Mg2CoSn (P63/mmc)
functional: PET-OMat-S (machine-learned potential)
Voigt–Reuss–Hill shear modulus: 36.74 GPa
Hill-averaged Young's modulus: 94.18 GPa
single-crystal elastic constant C11: 136.3 GPa
single-crystal elastic constant C12: 74.36 GPa
single-crystal elastic constant C13: 36.86 GPa
single-crystal elastic constant C33: 99.58 GPa

MgS (P63mc), P63mc symmetry prior to optimization
functional: PET-OMAD-S (machine-learned potential)
Voigt–Reuss–Hill shear modulus: 17.45 GPa
Hill-averaged Young's modulus: 47.39 GPa
single-crystal elastic constant C11: 80.90 GPa
single-crystal elastic constant C12: 47.64 GPa
single-crystal elastic constant C13: 38.84 GPa
single-crystal elastic constant C33: 89.02 GPa

ScLuAl2O6 (P-3m1)
functional: SevenNet-l3i5+D3(BJ) (machine-learned potential)
Voigt–Reuss–Hill shear modulus: 94.07 GPa
Hill-averaged Young's modulus: 243.0 GPa
single-crystal elastic constant C11: 292.9 GPa
single-crystal elastic constant C12: 142.2 GPa
single-crystal elastic constant C13: 148.0 GPa
single-crystal elastic constant C33: 288.8 GPa

In2CN2O2 (P-3m1)
functional: DFT (r2SCAN)
Voigt–Reuss–Hill shear modulus: 21.27 GPa
Hill-averaged Young's modulus: 60.89 GPa
single-crystal elastic constant C11: 186.2 GPa
single-crystal elastic constant C12: 132.7 GPa
single-crystal elastic constant C13: 115.2 GPa

TaMoAsP (Imm2)
functional: PET-OMat-S (machine-learned potential)
Voigt–Reuss–Hill shear modulus: 88.05 GPa
Hill-averaged Young's modulus: 228.7 GPa
Poisson's ratio from the Hill-averaged bulk and shear moduli: 0.298
aggregate compressional wave velocity VP: 5.579 km/s
polycrystalline transverse sound velocity: 2.990 km/s
Debye temperature ΘD from the average sound velocity: 393.4 K

Cd4La3CePd8 (R-3m)
functional: PET-OMat-S (machine-learned potential)
Voigt–Reuss–Hill shear modulus: 25.21 GPa
Hill-averaged Young's modulus: 67.14 GPa
single-crystal elastic constant C11: 115.9 GPa
single-crystal elastic constant C12: 61.68 GPa
single-crystal elastic constant C13: 44.82 GPa
single-crystal elastic constant C33: 80.81 GPa

Ta4AuHgC2 (P-6m2)
functional: PET-OMAD-S (machine-learned potential)
Voigt–Reuss–Hill shear modulus: 91.61 GPa
Hill-averaged Young's modulus: 238.0 GPa
single-crystal elastic constant C11: 311.9 GPa
single-crystal elastic constant C12: 123.1 GPa
single-crystal elastic constant C13: 146.1 GPa
single-crystal elastic constant C33: 323.2 GPa

ZrTa2SiC4 (P3m1)
functional: PET-MAD-S 1.6 (machine-learned potential)
Voigt–Reuss–Hill shear modulus: 85.03 GPa
Hill-averaged Young's modulus: 222.0 GPa
single-crystal elastic constant C11: 307.9 GPa
single-crystal elastic constant C12: 117.0 GPa
single-crystal elastic constant C13: 143.0 GPa
single-crystal elastic constant C33: 289.0 GPa

LaAlO3 (Imma), in the LaVO3 lattice
functional: PET-OMat-S (machine-learned potential)
Voigt–Reuss–Hill shear modulus: 74.24 GPa
Hill-averaged Young's modulus: 178.8 GPa
Poisson's ratio from the Hill-averaged bulk and shear moduli: 0.204
aggregate compressional wave velocity VP: 5.948 km/s
polycrystalline transverse sound velocity: 3.625 km/s
Debye temperature ΘD from the average sound velocity: 512.7 K

MgPt2Al (P4/mmm)
functional: SevenNet-l3i5 (machine-learned potential)
Voigt–Reuss–Hill shear modulus: 47.13 GPa
Hill-averaged Young's modulus: 127.8 GPa
single-crystal elastic constant C11: 190.8 GPa
single-crystal elastic constant C12: 132.8 GPa
single-crystal elastic constant C13: 116.8 GPa
single-crystal elastic constant C33: 221.6 GPa

Ti2Rh2CoCuAl2 (P-4m2)
functional: PET-OMat-S (machine-learned potential)
Voigt–Reuss–Hill shear modulus: 63.07 GPa
Hill-averaged Young's modulus: 167.8 GPa
single-crystal elastic constant C11: 271.4 GPa
single-crystal elastic constant C12: 87.44 GPa
single-crystal elastic constant C13: 140.8 GPa
single-crystal elastic constant C33: 205.2 GPa

Ca2RuRhO6 (C2/m)
functional: PET-OMat-S (machine-learned potential)
Voigt–Reuss–Hill shear modulus: 73.22 GPa
Hill-averaged Young's modulus: 189.5 GPa
Poisson's ratio from the Hill-averaged bulk and shear moduli: 0.294
aggregate compressional wave velocity VP: 6.735 km/s
polycrystalline transverse sound velocity: 3.637 km/s
Debye temperature ΘD from the average sound velocity: 537.0 K